Crystal & Space group & System & Functional & Result \\
\hline
Ba₆Mg₂₃Si & Fm-3m & (111) face & DFT-r2SCAN & γ_surf 0.60 J/m2 \\
NaLiAg₆Ni₂Pd₂O₁₂ & R3 & - & r²SCAN+U & net spin moment 0.00 Bohr magnetons per atom \\
CdGe₃Te₄ & R3m & - & DFT-r2SCAN & ΔHf -0.13 eV atom⁻¹ \\
low-temperature monoclinic BaBiO₃ & P2₁/c & - & DFT-r2SCAN & net spin moment 0.00 Bohr magnetons per atom \\
Li₂CuSb & F-43m & - & DFT-PBEsol & cell volume per atom 15.2 Å³/atom \\
BaZn₃O₄ & Cmc2₁ & - & DFT-r2SCAN & cell volume per atom 13.5 Å³/atom \\
CdZnSi2P4 & I-4 & - & r²SCANh & low-frequency dielectric constant 11.1 \\
Ti₃Mo & Immm & - & DFT-r2SCAN & degree of current spin polarization (negative when minority-spin dominated) 0.00 %; smallest principal plasma frequency 3.36 eV; largest principal plasma frequency 4.95 eV; bulk resistivity times mean free path, ρ0λ 9.0 10⁻¹⁶ Ω m²; ρ0λ along the optimal transport axis 6.5 10⁻¹⁶ Ω m²; highest ρλ among the transport axes 14.1 10⁻¹⁶ Ω m² \\
Ba2TaW3N9 & P63/m & - & DFT-r2SCAN & ΔHf -0.87 eV atom⁻¹ \\
ZnSiTeO6 & P42nm & - & DD-r²SCANH with spin-orbit coupling & DD-r2SCANH minimum direct gap minus fundamental gap 0.00 eV \\
VO & Pmmn & temperature: 300 & r²SCAN+U & relative weight of four-phonon processes in the scattering of heat-conducting phonons at 300 K (r2SCAN+U Boltzmann transport) 5.9 %; phonon mean free path at 50% cumulative lattice thermal conductivity at 300 K (BTE, r2SCAN+U) 70.4 nm \\
Pt2Se3S & P-3m1 & (0001) surface & r²SCAN+rVV10 & γ_surf 0.19 J/m2 \\
PdHgAs & I4/mmm & - & DFT-PBEsol & net spin moment 0.00 Bohr magnetons per atom \\
Na12Sr2Ca(CN2)9 & P-3m1 & - & DFT-r2SCAN & cell volume per atom 14.1 Å³/atom \\
NaMnTe₂ & Pc & - & DFT-r2SCAN & cell volume per atom 30.9 Å³/atom \\
CeTiN₂ & Pmmn & - & DFT-r2SCAN & shear modulus μ 108 GPa; Young's modulus 265 GPa \\
Ga2GeS & I-42d & - & r²SCANh & ε∞ 10.25; lowest optical phonon frequency ω_opt(Γ) 80 1/cm; maximum zone-center phonon frequency with LO-TO splitting 320 1/cm \\
β′-LiNiPO₄ & - & - & harmonic phonons (r²SCAN+U, with PBEsol+U's Born charges) & lowest ω_opt(Γ) (r2SCAN+U, < 0 if imaginary) 145 1/cm; centroid of the r2SCAN+U phonon DOS 477 1/cm; zero-point energy (r2SCAN+U) 88.6 meV/atom; maximum phonon frequency ω_max calculated with r²SCAN+U 1179 1/cm \\
SnMo₂O₈ & P2₁3 & - & HSE06, on the structure from r²SCAN & HSE06 electronic dielectric constant 3.11 \\
(SF₃)(BF₄) & R3 & - & HSE06+D3 & theoretical energy gap 7.87 eV \\
Ta₂V₄O₉ & P-1 & - & r²SCAN+U & compression modulus 164 GPa \\
ZrF₄·3H₂O & P-1 & (110) face & r²SCAN+rVV10 & γ_surf 0.37 J/m2 \\
HgTe₆ & C2 & - & DFT-HSE06 & theoretical smallest valence-to-conduction band separation at the same k-point 1.23 eV \\
Be₉Sb₂SiTe₈ & P-4m2 & - & r²SCAN+rVV10 & net spin moment 0.00 Bohr magnetons per atom \\
Mg₂ZnSbAs & P3m1 & temperature: 300, bands: hse06, carriers: electrons, doping: 19 & AMSET without the carriers' screening of phonons (r²SCAN's bands fitted to HSE06's, with spin-orbit coupling) & μe (AMSET, 300 K) 248 cm2/V·s; AMSET electron mobility along the second-best axis at 300 K 243 cm2/V·s; relative contribution of polar optical phonons to electron scattering in the pure crystal at 300 K 93 %; inverse electron lifetime due to polar phonons in the impurity-free crystal at 300 K 33.2 per ps; electron mobility at n = 10¹⁹ cm⁻³ and 300 K (AMSET) 196 cm2/V·s; electron conductivity σn at 300 K (10¹⁹ electrons/cm³, AMSET) 315 S/cm \\
NaInSn2Sb4 & I-4 & - & DFT-r2SCAN & density 4.90 g/cm³; formation energy with respect to competing phases 102 meV/atom; cohesion energy 2.62 eV atom⁻¹ \\
SnSiSe₄ & I-4 & - & DFT-r2SCAN & theoretical smallest valence-to-conduction band separation at the same k-point 2.08 eV \\
Na3LiFeH6 & R-3c & - & r²SCAN+rVV10 & density 2.11 g/cm³; formation energy with respect to competing phases -21 meV/atom; cohesion energy 2.49 eV atom⁻¹ \\
GeTe₂ & P-3m1 & (11-20) face & DFT-PBEsol & γ_surf 0.33 J/m2 \\
LiCa₂Pd₆ & Fm-3m & - & DFT-r2SCAN & density 7.87 g/cm³; formation energy with respect to competing phases 135 meV/atom; cohesion energy 3.83 eV atom⁻¹; electronic density of states at the Fermi level N(EF) 0.36 per eV per atom \\
Tl₂In₂Ga₂Te₉ & P-4 & - & DFT-HSE06 & theoretical energy gap 1.38 eV \\
LiSnSb & P4/nmm & (211) face & DFT-r2SCAN & γ_surf 0.36 J/m2 \\